Calculated properties

| Crystal | System | Theory | Remark | Molecular adsorption energy (negative if bound) [eV] |
|---|---|---|---|---|
| a-Si<sub>3</sub>N<sub>4</sub> with 4.3 NH<sub>2</sub>/nm² and 4.3 NH/nm² | tricarbonyl(trimethylenemethane)ruthenium adsorbed on a full inhibitor layer of hexafluoroacetylacetone (enol) (bound by Hhfac + NH2* → C5HO2F6* + NH3; 1.7 per nm²), 1.16 nm² cell | rev-vdW-DF2//r2SCAN+rVV10 | not checked against measurements; one patch of a glass that a learned potential made; the slab has a lower form | -0.44 |
| methylated a-SiO<sub>2</sub> representing SiOCH, with surface densities of 2.8 nm⁻² for Si-CH<sub>3</sub> and 1.4 nm⁻² for OH | MoOF4 adsorbed, 1.45 nm² cell | r2SCAN+rVV10 | not checked against measurements; one patch of a glass that a learned potential made; the slab may have a lower form | -0.91 |
| bare W(110) | (cyclopentadienyl)tris(dimethylamido)hafnium adsorbed on a full inhibitor layer of trichloro(propyl)silane (bound by Si(nPr)Cl3 → SiC3H7* + 3 Cl*; 1.3 per nm²), 1.48 nm² cell | rev-vdW-DF2//r2SCAN+rVV10 | not checked against measurements; the inhibitors move aside, over an unknown barrier | -0.81 |
| pristine Ru(0001) | HfI4 adsorbed on a full inhibitor layer of butanal (bound by butanal → C4H7O* + ½ H2; 3.8 per nm²), less one molecule per cell,, 1.57 nm² cell | optB88-vdW//r2SCAN+rVV10 | not checked against measurements | -2.30 |